crystal & system & theory & remark & result \\
\hline
the aqueous cleavage of the Si-O bond of SiF3-OSi(OH)3 (a cluster model of SiO2) by F⁻ & 2 further explicit waters, etchant at 1 mol/L, associative path & ωB97M-V/SMD//B3LYP-D4 & this method missed its lab check; no saddle was found, so a constrained structure stands in for it & electronic energy of the Si–F bond-forming first transition state with respect to the separated reactants -66.8 kJ mol⁻¹ \\
OH⁻-induced Si–Si cleavage of Si(SiH3)F2-SiH3 in water (cluster model for Si) & 1 M etchant, no further explicit water, associative path & ωB97M-V/SMD//B3LYP-D4 & this method missed its lab check; no saddle was found, so a constrained structure stands in for it; with so few waters the separated reactants lie too high, so the etchant seems too reactive & electronic energy of the Si–O bond-forming first transition state with respect to the separated reactants -10.4 kJ mol⁻¹ \\